Within r2SCAN+U, with HSE06's ε∞, Ca2H6MnO6 in P2_1/c is found to have a highest vibration at Γ, with the longitudinal shift of 3765 cm⁻¹ and a static birefringence of 1.04.

double perovskite Ba2MnMoO6 was studied in r2SCAN+U, with HSE06's ε∞, where its highest vibration at Γ, with the longitudinal shift equals 775 cm⁻¹ and its largest principal refractive index equals 2.17.

CaO8V3 in P2_1/m was studied in r2SCAN+U, with HSE06's ε∞, where its highest vibration at Γ, with the longitudinal shift equals 989 cm⁻¹ and its polar coupling factor 1/ε∞ − 1/ε0 equals 0.187.

Within r2SCAN+U, with HSE06's ε∞, Fe2O5Sr3 in Immm is found to have a highest vibration at Γ, with the longitudinal shift of 651 cm⁻¹ and a largest principal refractive index of 2.23.